Simulation summary

Crystal & Space group & Case & Functional & Volume [Å3/atom] \\
\hline
VWSi4 & Cmmm & -1% uniaxial strain along [100] & PBEsol & 12.9 \\
trigonal MgCd5S6 & P3m1, no. 156 & - & PBEsol & 24.4 \\